Calculated properties

When NaAgIn2S4 in #12 is calculated with GGA-PBEsol, the volume is 20 Å³/atom.

We ran GGA-PBE on Pt6ZnSn in P4/mmm and found that its volume is 16 Å³/atom.

We ran PET-MAD-S 1.6+D3(BJ) (machine-learned potential) on ordered Ge0.5Si0.5O2 in #14 and found that its volume is 8 Å³/atom.

We ran PET-OMAD-S (machine-learned potential) on BaHfH6 in #166 (P = 6 GPa) and found that its volume is 8 Å³/atom.